DFT results

Calculations on a Hf atom (bonded to 4 N, and to F of the surface) of intact adsorbed Hf(NMe2)4 on amorphous HfO2 with 6.7 F atoms/nm² (coverage 0.84 per nm²) with PBEsol ΔSCF on r2SCAN+rVV10 geometries (remark: its lab check passed, but had no case like this; one small patch, and a learned potential made the glass; the surface is metastable, as it has a lower form; less sure for a transition metal in a compound) yield a Hf 4f7/2 binding energy shift relative to the substrate peak of -0.24 eV.